With r2SCAN, we obtain for Sr16Sc15GaO40 [Cm, #8] a ΔH_f of -3.37 eV atom⁻¹.
With r2SCAN, we obtain for SrLaCu4 [Pmmm, #47] a ΔH_f of -0.10 eV atom⁻¹.
Calculations on La5Pb2As [Pbam] with r2SCAN+rVV10 yield a ΔH_f of -0.95 eV atom⁻¹.
With r2SCANh, we obtain for Rb4BiAsI10O30 [C2] a ΔH_f of -0.66 eV atom⁻¹.
With r2SCAN, we obtain for Ruddlesden-Popper Sr2HfO4 a ΔH_f of -3.43 eV atom⁻¹.
With LDA, we obtain for HfNb3C4 [Pm-3m] a ΔH_f of -0.73 eV atom⁻¹.
Calculations on Sm2Co15Ga2 [R-3m, #166] with r2SCAN yield a ΔH_f of -0.07 eV atom⁻¹.
Calculations on Mg2RhAs [F-43m, #216] with r2SCAN yield a ΔH_f of -0.29 eV atom⁻¹.
Calculations on rhombohedral Bi2Te3 with r2SCANh yield a ΔH_f of -0.27 eV atom⁻¹. In the lab, it shows a formation enthalpy of -77.4 kJ/mol, or -0.16 eV/atom (298 K).
With r2SCAN+U, we obtain for NiAsO3 [R-3, #148] a ΔH_f of -1.04 eV atom⁻¹.
Calculations on ordered CuIn0.5Al0.5Se1.5S0.5 [P1, #1] with r2SCAN+rVV10 yield a ΔH_f of -0.67 eV atom⁻¹.
Calculations on Hf8As16H [Pm, #6] (no spin) with r2SCAN yield a ΔH_f of -0.76 eV atom⁻¹.